Simulation summary

Calculations on trigonal LaScO3 (space group No. 156) with DFT (PBE) yield an E_f of -3.38 eV/atom.

With DFT (PBE), we obtain for Ga2NSb (space group P3m1) (remark: doubtful) an average band velocity magnitude at E_F of 4.703 10⁵ m/s.

With DFT (PBEsol), we obtain for zinc-blende SiGe (space group F-43m) (+1.12% shear strain between [110] and [001]) a mean distance to the closest neighbouring atom of 2.392 Å, a shortest Si–X distance (X in the first shell) of 2.392 Å and a longest Si–X distance (X = first-shell neighbor) of 2.404 Å.

Calculations on Fe2P-type Pd2Si with DFT-LDA yield a near-Fermi-level density of states (DOS, window half-width ≈ 0.2 eV) of 0.204 states/eV per atom.

With LAK, we obtain for tetragonal Sr2TiSnO6 (space group No. 123) (remark: doubtful) an electron effective mass of 0.71 m_0.

With DFT (PBE), we obtain for a sheet of Sn2GeSe6 (+3% biaxial strain in its plane) a directionally averaged hole effective mass (harmonic mean) of 0.361 m_0, a strain energy E_s of 17.60 meV/atom and an average in-plane stress (tensile positive) of 2.074 N/m.

Calculations on MnP-type WP (space group No. 62) with AM05 yield a near-Fermi-level density of states (DOS, window half-width ≈ 0.2 eV) of 0.410 states/eV per atom.

With DFT (PBEsol), we obtain for trigonal MgPbZnS3 (space group No. 156) an electron effective mass of 0.28 m_0.

Calculations on BaSrRu2O6 (space group Imm2) (+6.75% shear strain between [001] and [100]) with DFT (PBE) yield a net magnetization of 0.38 μ_B/atom.

Calculations on orthorhombic PtIrGeSi (space group No. 31) (-2% uniaxial strain parallel to [010]) with r²SCAN+rVV10 yield a calculated band gap E_g of 0.00 eV.

Calculations on trigonal HfWC2 (space group No. 156) with r2SCAN meta-GGA (remark: doubtful: it includes the strain energy of another functional's geometry) yield an E_f of -0.10 eV/atom.

With r2SCAN meta-GGA, we obtain for trigonal BeZnSe2 (space group No. 156) (+3% shear deformation between [0001] and [11-20]) a strain energy E_s of 1.872 meV/atom and a τ of 0.997 GPa.